Calculated properties

trigonal Pb₆SSe₄Te in P3m1; HSE; computed band gap 0.8 eV
monoclinic Si₂H₈NO₂P in P2₁/c; PBEsol+D3(BJ); computed band gap 3.0 eV